First-principles data

Formula  Symmetry  Functional  Volume [Å³/atom]
LaMnAsBi  I4/mmm  DFT (PBE)  25